{"compound": "interstitially incorporated Na in amorphous Na2Si2O5", "system": "charge +1, mean over cells' lowest sites", "method": "DFT (r2SCAN)", "remark": "this method missed its lab check; a learned potential made the glass", "shortest Na–X distance (X = any atom) [angstrom]": 2.33}
{"compound": "scandium-doped wurtzite GaN (16.7% of cation sites)", "system": "(0001) film at +2% biaxial strain, one quasi-random Ga40Sc8N48 cell, uniform polarization reversal through the layered hexagonal structure", "method": "DFT-PBEsol", "Ps along c (ΔP/2) [μC/cm²]": 117.5}
{"compound": "amorphous InGaZn4O7 with an amorphous Al2O3 overlayer", "system": "model's 4 O atoms bonded to one Ga, one In and one Zn in the amorphous InGaZn4O7 in a stack", "method": "PBEsol on HSE06 geometries", "remark": "atoms' shifts narrowly missed their lab check; one small model of the interface", "average O 1s binding-energy shift in the initial-state approximation, referenced to the mean of the oxygen atoms inside the amorphous InGaZn4O7 [eV]": 0.07, "lowest initial-state O 1s BE shift with respect to the average line position inside the a-InGaZn4O7 [eV]": -0.55, "maximum O 1s binding-energy shift in the initial-state approximation, referenced to the mean in the amorphous InGaZn4O7 interior [eV]": 0.45}
{"compound": "gas-phase reaction NbCl5(PMe3) → NbCl5 + PMe3", "method": "PBE0-D3(BJ)", "remark": "not checked against measurements", "enthalpy of bond dissociation at 298 K [kJ/mol]": 133.1, "entropy change of the reaction at 298 K and 1 bar [J/(mol K)]": 158}
{"compound": "HCOOH* → HCOO* + H* on ethylbenzene-precovered Mo(110) (1.7 molecules/nm²)", "system": "1.75 nm² cell, PhEt: ethylbenzene", "method": "harmonic transition-state theory on optB88-vdW//rev-vdW-DF2", "remark": "the same calculation in rev-vdW-DF2 missed its lab check on clean surfaces' barriers; the search may have missed a lower arrangement of the layer; any barrier to entering the layer is left out", "common logarithm of the reaction probability per surface collision from the gas phase at 300 °C, layer blocking not included": 0.0}
{"compound": "bare, unpassivated (100) TiN", "system": "C atom (bonded to 2 H, N and C; one of 2 alike) of intact adsorbed trimethyl(pyrrolidino)silane, coverage 0.86 per nm²", "method": "r2SCAN+rVV10", "shortest C–H bond length [angstrom]": 1.09, "largest bonded C–H distance [angstrom]": 1.10, "C–N bond length [angstrom]": 1.50, "carbon–carbon bond length [angstrom]": 1.53, "vertical distance above the highest heavy atom of the adsorbate-free surface [angstrom]": 2.9}
{"compound": "beta-Si3N4", "space_group": "P63/m", "system": "Ge on N's site, in its lowest form at each charge", "method": "DFT (r2SCAN)", "remark": "not checked against measurements", "V_rel (q = -1, EF = VBM) [Å³]": 12.8, "trace of the relaxation volume tensor for q = -1, EF at the CBM [Å³]": 10.5, "biaxial strain coefficient of the formation energy ((001) plane, tensile strain positive) in charge state -1, Fermi energy at the valence-band maximum [meV/%]": -271, "strain derivative of the defect formation energy for uniaxial stress along [100] (tensile strain positive), charge state -1, EF at the VBM, minimum over defect orientations [meV/%]": -232, "upper limit over orientations of the formation energy vs. tensile strain slope, uniaxial stress along [100], charge -1, Fermi energy at the valence band edge [meV/%]": 116}
{"compound": "lone chromium (Cr) atom on free-standing pristine graphene, lattice stretched 4% in both in-plane directions", "method": "rev-vdW-DF2 on r2SCAN+rVV10 geometries", "remark": "not checked against measurements; assumes that the spin changes freely", "ΔE‡ for passage through the sheet, relative to the landing site [eV]": 5.72}
{"compound": "B1 MgO", "system": "Sc on the Mg site (Sc(Mg)), charge +1, no free-carrier scattering", "method": "HSE06 (partly with r2SCAN force constants) + T-matrix and Boltzmann transport", "remark": "the same calculation in r2SCAN missed its lab check on dopants that give free carriers; the defect's scattering is probably a little low", "defect density threshold for 10% suppression of κph at T = 300 K [cm⁻³]": 1e+20}
{"compound": "gas-phase CO⁺ formation via e⁻ + PtCl2(CO)2 → PtCl2(CO) + CO⁺ + 2e⁻", "method": "r2SCAN-D4//ωB97X-D3(BJ)", "remark": "not checked against measurements", "thermochemical reaction threshold ΔE(0 K) [eV]": 15.83}
{"compound": "monoclinic ZrO2(-111), hydroxylated (4.5 bridging OH per nm²)", "system": "reaction MoO2Cl2 → MoO2Cl* + Cl*, 1.33 nm² cell", "method": "ωB97M-V//r2SCAN+rVV10", "remark": "not checked against measurements; other bonds change too", "final-state energy with products adsorbed, relative to reactants at infinite separation [eV]": -2.58}
{"compound": "a free-standing (001) film of 8 cation layers cut from polar orthorhombic (Pca21) HfO2", "system": "polar axis c, with 2 H2O taken up on each face per 26 Å² cell, faces named by its polarization as cut", "method": "HSE06 on r2SCAN+rVV10 geometries", "remark": "not checked against measurements", "parent bulk phase energy with the monoclinic (P21/c) bulk set to zero [meV per cation]": 72.4}
{"compound": "freestanding Hf0.5Zr0.5O2 membrane with (111) faces and 5 cation layers, derived from the polar oIII polymorph (Pca2_1)", "system": "polar axis c, Hf and Zr in alternate planes, with 1 HCl taken up on each face per 45 Å² cell", "method": "r2SCAN+rVV10", "remark": "not checked against measurements", "mean bond length of Cl bound to 1 cation (at the polarization's positive face) [Å]": 2.47, "mean Bader charge of Cl bound to 1 cation (at the polarization's positive face) [e]": -0.69, "average bond length d_avg of O coordinated to 2 metal atoms at the surface with positive polarization charge [angstrom]": 2.07, "⟨q_Bader⟩ of O_2c at the positive polar surface [e]": -1.31, "average bond length d_avg of O coordinated to 3 metal atoms at the surface with positive polarization charge [angstrom]": 2.12, "⟨q_Bader⟩ of O_3c at the positive polar surface [e]": -1.32}
{"compound": "V_O in a-In-Ga-Zn-O (In:Ga:Zn = 4:2:3)", "system": "Fermi level at the conduction band minimum, against ½O2", "method": "DFT (r2SCAN)", "remark": "a learned potential made the glass; not checked against measurements; some of its traps are shallow in r2SCAN, and may ionise in a larger cell", "standard deviation of the site-dependent formation energy for the charge state q = 0 [eV]": 0.30}
{"compound": "a 3-atom Ti cluster on bare α-Al2O3(0001)", "system": "lowest form found, unreacted with the surface", "method": "DFT-PBEsol", "remark": "the same calculation in r2SCAN+rVV10 missed its lab check", "cluster binding energy per atom vs. separated adatoms on the surface (positive = bound) [eV]": 0.84, "adatom detachment energy (one atom, final state an isolated adatom) [eV]": 1.21, "per-atom energy with the bulk metal as zero [eV]": 1.37, "average energy per atom needed to remove all atoms of the cluster from the surface to vacuum as free atoms [eV]": 4.46}
{"compound": "the gas-phase reaction InH3 → InH + H2", "method": "ωB97M(2)//PBE0-D3(BJ)", "remark": "not checked against measurements", "ΔH(298 K) of reaction [kJ/mol]": 13.1}
{"compound": "Si-Si oxidation step for SiGe in aqueous H2O2 (cluster model: SiH(GeH3)2-SiH3)", "system": "3 further explicit waters, etchant at 1 mol/L, one-step oxidation", "method": "r2SCAN-D4/SMD//B3LYP-D4", "remark": "this method missed its lab check", "free energy of activation ΔG_act (25 °C, max. rise from reactants or any prior minimum) [kJ/mol]": 88.8, "log10 of the reaction rate per bond in 1/s from the Eyring equation at 25 °C with 1 M etchant": -2.8}
{"compound": "Si", "space_group": "Fd-3m", "system": "extrinsic stacking fault (ESF) on (111), repeated every 50 Å", "method": "DFT (r2SCAN)", "remark": "not checked against measurements; a shift away from the gap comes only from the repetition", "computed band gap reduction [eV]": 0.021, "VBM shift relative to the perfect crystal [eV]": 0.050, "conduction-band-edge shift with respect to the defect-free crystal, ΔE_CBM [eV]": 0.029}
{"compound": "gas-phase dissociative ionization e⁻ + ZnCl(hfac) → Zn(hfac) + Cl⁺ + 2 e⁻", "system": "hfac: hexafluoroacetylacetonato", "method": "B2GP-PLYP-D3(BJ)//ωB97X-D3(BJ)", "remark": "not checked against measurements", "thermochemical reaction threshold ΔE(0 K) [eV]": 17.26}
{"compound": "4H-SiC", "system": "carbon divacancy (V(C)–V(C)), 4H polytype, charge 0, on the C site with 4 Si at 1.89 Å, atom: Si with 3 C at 1.85 to 1.87 Å, 2.0 Å from the defect", "method": "PBEsol ΔSCF on r2SCAN geometries", "remark": "such values missed their lab check; the frozen core may make Si's shifts 10 to 20% too large", "Si 2p BE shift referenced to the same crystallographic site in the pristine host [eV]": 0.07, "Si 2p XPS chemical shift vs. the mean of all silicon sites in the defect-free crystal [eV]": 0.05}
{"compound": "H_i near the a-Al2O3/a-InGa3Zn2O8 interface", "system": "2.4 Å into the amorphous Al2O3 from interface 2, bonded to 1 O at charge +1, bonded to 2 Al at charge -1", "method": "hybrid DFT (HSE06)", "remark": "one site in one model; this method missed its lab check", "isotropic part of the 1H hyperfine tensor at the atom with the largest spin, charge state 0 [MHz]": 1037.6}
{"compound": "gas-phase reaction AlH2(dmap) → AlH2 + dmap", "system": "dmap: 1-dimethylamino-2-propoxide", "method": "a collision-limit estimate on ωB97M-V//PBE0-D3(BJ) with Lindemann falloff", "remark": "not checked against measurements", "log10 of the upper-bound first-order rate constant (s⁻¹) at 300 °C under 100 Pa of N2": -33.2}
{"compound": "AlN(10-10), with one NH2 on each top Al and one H on each top N", "system": "reaction N-AlEt2* + N2H4 → N-AlEt(NHNH2)* + C2H6 (co-reactant's ligand exchange; following N-H* + AlEt3 → N-AlEt2* + C2H6; the grafted Al is bonded to one N and one NH2 of the surface), 0.93 nm² cell", "method": "r2SCAN+rVV10", "ZPE correction to the activation barrier, relative to the adsorbed state [eV]": -0.12, "ZPE(TS) − ZPE(separated reactants) [eV]": -0.11, "zero-point correction to E_ads before reaction [eV]": 0.00, "ΔE_ZPE of the overall reaction, from separated reactants to separated products [eV]": 0.00}
{"compound": "pristine TiN(100) against an amorphous SiO2 surface carrying 4.1 OH groups per nm²", "system": "initial uptake of MoOCl4 after the inhibitor butanethiol (100 Pa; a layer with a one-molecule gap in each cell wherever it stays), precursor at 10 Pa", "method": "transition-state theory on r2SCAN+rVV10 (no better than guessing on published processes)", "remark": "this method missed its lab check on sticking probabilities; first steps on ideal surfaces, not a film's selectivity; one patch of a glass that a learned potential made; the limits are for a further step that takes 1 s or no time; the slab has a lower form; this approach missed its lab check on selectivity; uptake on TiN(100) is rough", "lower bound of log10 of the TiN(100)-to-SiO2 uptake-rate ratio at 400 °C": -1.9, "lower bound of log10 of the TiN(100)-to-SiO2 uptake-rate ratio at 550 °C": -4.0, "upper-bound log10 uptake-rate ratio TiN(100)/SiO2 at 400 °C": 1.8, "upper-bound log10 uptake-rate ratio TiN(100)/SiO2 at 550 °C": 2.2}